DFT results

With ωB97X-D3(BJ), we obtain for gaseous PbS⁻ (doublet, anion of: lead monosulfide) a Pb-S distance of 2.354 Å.

Calculations on RP-structured Sr4Zr3O10 (stress-free, space group P21/c, the ideal Ruddlesden-Popper cell's axes a ≤ b, single domain at 0 K and fixed strain) with r2SCAN+rVV10 with PBEsol's Born charges and ε∞ (remark: not checked against measurements; the Ruddlesden-Popper cell can't hold tilts that may lower it) yield a permittivity between fields of ±1 MV/cm (along b) of 32.5, a polarization induced by 1 MV/cm (along b) of 2.79 μC/cm² and an energy density stored at 1 MV/cm (along b) of 1.39 J/cm³.

With r2SCAN+rVV10 with spin–orbit coupling, we obtain for Zr-substitutional Re in freestanding ML 1T-ZrS2 (remark: such values missed their lab check) a transition level above valence band (+2/+1) of -0.24 eV, a transition level below conduction band (+2/+1) of 1.74 eV, a transition level relative to the vacuum level (+2/+1) of -7.00 eV, a transition level above valence band (+1/0) of 0.09 eV, a transition level below conduction band (+1/0) of 1.41 eV and a transition level relative to the vacuum level (+1/0) of -6.67 eV.

Calculations on an O atom (bonded to 1 In and 2 Ga; 3.99 Å from the defect) at interstitial H (charge -1; as a hydroxyl; nearest metals Ga at 2.3 Å, In at 2.5 Å, Ga at 2.6 Å, In at 2.8 Å and Ga at 2.9 Å) in amorphous InGaZnO_x (In/Ga/Zn molar ratio 1/2/1) with LAK on r2SCAN geometries (remark: such values missed their lab check; a learned potential made the glass; it may ionize in a larger cell; metals trap two of the electrons, and in HSE06 such forms are almost never as stable as charge +1; includes a lasting rearrangement of the glass) yield a quadrupole coupling C_Q of ¹⁷O of 3.86 MHz.